DFT results

When CeThNi4Al2 (P-6m2) is calculated with r²SCAN, the density is 8.02 g/cm^3, the energy above the convex hull of competing phases is 20 meV atom⁻¹, the atomization energy per atom is 4.99 eV atom⁻¹ and the DOS at EF is 0.67 per eV per atom.